Compound; Case; Method; Remark; Result
amorphous SiO2 with 4.1 OH per nm²; "C atom (in a molecule with no bond to the surface; bonded to 3 H and C; one of 2 alike) of intact adsorbed Hf(MeCp)2Me(OMe), coverage 0.69 per nm²"; PBEsol ΔSCF on r2SCAN+rVV10 geometries; "not checked against measurements; one small patch, and a learned potential made the glass; the surface is metastable, as it has a lower form"; core-level C 1s binding-energy shift (relative to C bonded to 3 H and C in gaseous Hf(MeCp)2Me(OMe)) -0.11 eV
hydroxylated monoclinic HfO2(001), with 7.6 bridging OH per nm²; "C atom (in C2H6HfN; bonded to 3 H and N; one of 2 alike) of the adsorbed product of the step O-H* + (O)2Hf(NMe2)2* → (O)3Hf(NMe2)* + HNMe2 (earlier: Hf(NMe2)4 binds at O-H and loses NMe2 as HNMe2, then the grafted group loses NMe2 as HNMe2 to another O-H), coverage 0.95 per nm²"; r2SCAN ΔSCF on r2SCAN+rVV10 geometries; "not checked against measurements; the product may have lower forms"; "core-level C 1s binding-energy shift relative to C bonded to 3 H and N in gaseous Hf(NMe2)4, a mean over 8 such atoms -0.72 eV; initial-state C 1s chemical shift relative to C bonded to 3 H and N in gaseous Hf(NMe2)4, averaged over 8 such sites -0.04 eV; ΔBE_final(C 1s) vs. gas-phase TDMAHf, C with 3 H and N neighbours, mean over 8 such atoms -0.68 eV"